{"formula": "BaLa₂Zn₃(1 1 0) surface", "sg": "P4/mmm, #123", "case": "10.7 Å film", "xc": "r2SCAN meta-GGA", "surface energy [J/m²]": 0.65}
{"formula": "CaAuAl(1 0 0) surface", "sg": "P4/nmm, #129", "case": "19.3 Å film", "xc": "MS-B86bl", "remark": "doubtful: it includes the strain energy of another functional's geometry", "surface energy [J/m²]": 0.92}
{"formula": "W₃RuIr₂(1 0 1) surface", "sg": "P4/mmm, #123", "case": "10.7 Å film", "xc": "PET-OMat-S (machine-learned potential)", "surface energy [J/m²]": 2.96}
{"formula": "LaPdNiGe₂(1 0 0) surface", "sg": "P4/nmm, #129", "case": "6.3 Å film", "xc": "SOGGA", "surface energy [J/m²]": 1.49}
{"formula": "Sr₂OPo(1 0 0) surface", "sg": "P4/nmm, #129", "case": "9.6 Å film", "xc": "rev-vdW-DF2", "remark": "doubtful: it includes the strain energy of another functional's geometry", "surface energy [J/m²]": 0.70}
{"formula": "AgCu₉(0 1 0) surface", "sg": "C2/m, #12", "case": "3.6 Å film", "xc": "EAM (force field)", "surface energy [J/m²]": 1.29}
{"formula": "Sr₂TeBr₂(11-20) surface", "sg": "P-3m1, #164", "case": "9.5 Å film", "xc": "HSE06 hybrid DFT", "surface energy [J/m²]": 0.39}
{"formula": "Cu₂ZrTe₃(0 0 1) surface", "sg": "C2/m, #12", "case": "21.4 Å film", "xc": "PET-OMAD-S (machine-learned potential)", "surface energy [J/m²]": 0.40}
{"formula": "Rh₂Pd₁₃(0 1 0) surface", "sg": "P-1, #2", "case": "11.6 Å film", "xc": "r2SCAN meta-GGA", "remark": "doubtful", "surface energy [J/m²]": 1.89}
{"formula": "Ti₄Al₅(1 1 0) surface", "sg": "I4/mmm, #139", "case": "12.2 Å film", "xc": "HSE06 hybrid DFT", "remark": "doubtful: it includes the strain energy of another functional's geometry", "surface energy [J/m²]": 1.97}
{"formula": "Sr₂CuGe₂O₇(1 0 0) surface", "sg": "P-42₁m, #113", "case": "4.1 Å film", "xc": "r2SCAN meta-GGA", "surface energy [J/m²]": 0.92}
{"formula": "Nb₅Cr₄Fe(1 0 1) surface", "sg": "P4/mmm, #123", "case": "6.0 Å film", "xc": "HSE06 hybrid DFT", "remark": "doubtful: it includes the strain energy of another functional's geometry", "surface energy [J/m²]": 2.02}